First-principles data

crystal & symmetry & case & theory & remark & result \\
\hline
trigonal CrHfCN & P3m1 & - & DFT-PBE & - & cell volume per atom 10.3 Å3/atom \\
tetragonal SnTiBa2O6 & P4/mmm & - & rigid-ion Morse (force field) & doubtful & total-energy difference E − E(ordered Pmm2) -3.958 meV/atom \\
orthorhombic PtNi2Fe & Pmmm & - & DFT-PBEsol & - & cell volume per atom 11.9 Å3/atom \\
GeSSe & - & sheet, +2% equibiaxial in-plane strain & PBE+D3(BJ) & - & strain energy 9.135 meV/atom; avg. in-plane σ_2D (tension > 0) 1.953 N/m \\